{"formula": "CdHg₃STe₃", "sg": "No. 38", "case": "substitutional antimony on the sulfur site (SbS), 1 out of 4", "xc": "SOGGA11", "substitutional energy [eV]": 1.45}
{"formula": "AsBiZr₂", "sg": "No. 194", "case": "substitutional lead on the bismuth site (PbBi), 1 out of 8", "xc": "DFT (LDA)", "remark": "doubtful: it includes the strain energy of another functional's geometry", "substitutional energy [eV]": 0.68}
{"formula": "Ge₅Sn", "sg": "No. 1", "case": "substitutional antimony on the tin site (SbSn) (site 2 of 2), 1 out of 6", "xc": "DFT (LDA)", "remark": "doubtful: it includes the strain energy of another functional's geometry", "substitutional energy [eV]": 0.62}
{"formula": "Al₅PdY", "sg": "No. 123", "case": "substitutional zinc on the palladium site (ZnPd), 1 out of 4", "xc": "PET-OMAD-S (machine-learned potential)", "substitutional energy [eV]": 2.49}
{"formula": "NiSb₂Y₆", "sg": "No. 189", "case": "substitutional tantalum on the yttrium site (TaY) (11-fold site), 1 out of 18", "xc": "DFT-PBEsol", "substitutional energy [eV]": 2.00}
{"formula": "CaMnSe₃Sr", "sg": "No. 63", "case": "substitutional iron on the manganese site (FeMn), 1 out of 6", "xc": "PET-OMat-S (machine-learned potential)", "remark": "not the ground state", "substitutional energy [eV]": 0.91}
{"formula": "Chevrel-phase Mo₆Se₈Sr", "case": "substitutional tellurium on the selenium site (TeSe) (3-fold site), 1 out of 16", "xc": "r2SCAN+SOC", "remark": "doubtful: it includes the strain energy of another functional's geometry", "substitutional energy [eV]": 1.12}
{"formula": "CaCuF₅", "sg": "No. 15", "case": "substitutional scandium on the calcium site (ScCa), 1 out of 4", "xc": "DFT-HSE06", "remark": "not the ground state", "substitutional energy [eV]": -3.48}
{"formula": "CoIr₃", "sg": "No. 12", "case": "substitutional platinum on the iridium site (PtIr) (next to 3 Co and 9 Ir), 1 out of 27", "xc": "PET-OMat-S (machine-learned potential)", "substitutional energy [eV]": 0.04}
{"formula": "MoO₄Tl₂", "sg": "No. 5", "case": "substitutional tungsten on the molybdenum site (WMo), 1 out of 4", "xc": "SCAN+rVV10", "remark": "doubtful: it includes the strain energy of another functional's geometry", "substitutional energy [eV]": -0.27}
{"formula": "RuSbZr", "sg": "No. 216", "case": "substitutional lead on the antimony site (PbSb), 1 out of 8", "xc": "r2SCAN+SOC", "substitutional energy [eV]": 1.53}
{"formula": "A15 IrTi₃", "case": "substitutional molybdenum on the iridium site (MoIr), 1 out of 8", "xc": "r2SCAN+SOC", "substitutional energy [eV]": 2.86}
{"formula": "Mo₃Se₇TaTe", "sg": "No. 1", "case": "substitutional arsenic on the selenium site (AsSe) (site 1 of 7), 1 out of 14", "xc": "r2SCAN+D3(BJ)-ATM+SOC", "remark": "doubtful: it includes the strain energy of another functional's geometry", "substitutional energy [eV]": 1.49}
{"formula": "paramontroseite O₂V", "case": "substitutional chromium on the vanadium site (Cr(V)), 1 out of 8", "xc": "DFT-HSE06", "substitutional energy [eV]": 1.23}
{"formula": "cubic Al₃Zr", "case": "substitutional niobium on the zirconium site (NbZr), 1 out of 8", "xc": "DFT-PBEsol", "substitutional energy [eV]": 0.96}
{"formula": "Al₂GeNi₅", "sg": "No. 12", "case": "substitutional gallium on the germanium site (GaGe), 1 out of 4", "xc": "DFT-HSE06", "substitutional energy [eV]": -0.29}
{"formula": "HfSi₄TiW₂", "sg": "No. 6", "case": "substitutional aluminum on the silicon site (AlSi) (site 1 of 4), 1 out of 16", "xc": "DFT (LDA)", "remark": "doubtful: it includes the strain energy of another functional's geometry", "substitutional energy [eV]": 0.77}
{"formula": "S₅Se₃Zn₈", "sg": "No. 25", "case": "substitutional aluminum on the zinc site (AlZn) (site 4 of 5), 1 out of 16", "xc": "N12", "remark": "doubtful: it includes the strain energy of another functional's geometry", "substitutional energy [eV]": 1.45}
{"formula": "In3Ga3Al2As8", "sg": "Cm", "case": "Si substituting for Al (site 1 of 2), 1 in 6", "xc": "DFT-HSE06", "remark": "doubtful: it includes the strain energy of another functional's geometry", "substitutional energy [eV]": 2.16}
{"formula": "In₂Pt₃", "sg": "No. 194", "case": "substitutional lutetium on the indium site (LuIn) (site 1 of 3), 1 out of 16", "xc": "DFT-r2SCAN", "substitutional energy [eV]": -1.71}
{"formula": "double perovskite GeLa₂MgO₆", "case": "substitutional hydrogen on the oxygen site (HO), 1 out of 18", "xc": "MACE-MPA-0 (machine-learned potential)", "substitutional energy [eV]": 5.04}
{"formula": "Ba₂Nb₅O₉", "sg": "No. 123", "case": "substitutional sodium on the niobium site (NaNb) (5-fold site), 1 out of 10", "xc": "DFT-r2SCAN", "substitutional energy [eV]": 0.95}
{"formula": "cation-ordered rocksalt Li₃NbO₄", "case": "substitutional gold on the niobium site (AuNb), 1 out of 4", "xc": "DFT (LDA)", "remark": "doubtful: it includes the strain energy of another functional's geometry", "substitutional energy [eV]": 11.55}
{"formula": "Ge", "sg": "No. 96", "case": "chromium at a substitutional site (CrGe) (site 1 of 2), 1 out of 48", "xc": "DFT-PBEsol", "substitutional energy [eV]": 2.27}